[r2SCAN] MoCu5 (space group P4/mmm), (110) surface, 9.0 Å film: surface energy = 2.03 J/m2
[PBEsol] M-terbium tantalate, (0 1 0) slab, 5.5-Å-thick slab: surface energy = 1.41 J/m2
[PBEsol] SnInAg (space group R3m), (11-20) slab, 5.0-Å-thick slab: surface energy = 0.53 J/m2
[vdW-DF3-opt2] Zr2TiNbN4 (space group P4mm), (110) surface, 8.9 Å film (remark: doubtful: it includes the strain energy of another functional's geometry): surface energy = 1.59 J/m2
[r2SCAN] NiCs2Cl5 (space group I4mm), (1 0 0) slab, 18.0-Å-thick slab: surface energy = 0.14 J/m2
[PBEsol] Cu2Pt (space group P-3m1), (11-20) slab, 8.0-Å-thick slab: surface energy = 2.11 J/m2
[SCAN+rVV10] Ba4SbBr5 (space group C2/m), (1 1 0) slab, 19.0-Å-thick slab (remark: doubtful: it includes the strain energy of another functional's geometry): surface energy = 0.40 J/m2
[r2SCAN] BaSrSi (space group Pnma), (100) surface, 16.8 Å film: surface energy = 0.54 J/m2
[r²SCAN+SOC] Au4Pt (space group I4/m), (1 0 1) slab, 10.3-Å-thick slab (remark: doubtful: it includes the strain energy of another functional's geometry): surface energy = 1.29 J/m2
[HSEsol+SOC] RhLaP (space group I41md), (1 1 0) slab, 4.3-Å-thick slab (remark: doubtful: it includes the strain energy of another functional's geometry): surface energy = 1.25 J/m2
[PBEsol] Ir2TbSi2 (space group I4/mmm), (1 0 0) slab, 6.1-Å-thick slab: surface energy = 2.30 J/m2
[HSE06] CuAg2Co (space group R3m), (11-20) slab, 5.4-Å-thick slab (remark: doubtful: it includes the strain energy of another functional's geometry): surface energy = 1.02 J/m2